DFT results

| compound | case | method | remark | lg(k/s⁻¹) at 200 °C | lg(k/s⁻¹) at 300 °C | lg(k/s⁻¹) at 400 °C |
|---|---|---|---|---|---|---|
| inward diffusion of H at the Co/Si-terminated CoSi2(110) surface | 1.2 H atoms/nm², from its most stable site on the surface to that up to 2.15 Å deep, no tunneling | rev-vdW-DF2 + harmonic transition-state theory | not checked against measurements | 2.0 | 4.0 | 5.3 |
| near-surface diffusion of B away from the bulk in Co/Si-terminated CoSi(100) | θ_B = 1.3 nm⁻², IS: lowest subsurface minimum at depth ≤ 2.15 Å, FS: lowest on-surface minimum | r²SCAN+rVV10 + harmonic transition-state theory on rescaled rev-vdW-DF2 geometries and vibrations | not checked against measurements; the slab may have a lower magnetic state; a host atom moved far off its site; metastable, as a structure with a displaced host atom lies lower | 10.0 | 10.5 | 10.8 |
| H out-diffusion at the Rh(111) surface | θ_H = 1.8 nm⁻², IS: lowest subsurface minimum at depth ≤ 2.15 Å, FS: lowest on-surface minimum, tunneling factor omitted | r²SCAN+rVV10 + harmonic transition-state theory on rescaled rev-vdW-DF2 geometries and vibrations | the slab may have a lower magnetic state | 12.5 | 12.6 | 12.6 |
| migration of the O atom deeper into Ir at its (111) surface | 10.3 O/nm² adlayer (6/cell), weakest-bound atom, subsurface ≤ 2.15 Å deep → 2.15–4.3 Å deep, most stable site of each range, rest on the surface | r²SCAN+rVV10 + harmonic transition-state theory on rescaled rev-vdW-DF2 geometries and vibrations | not checked against measurements | -20.9 | -15.0 | -10.8 |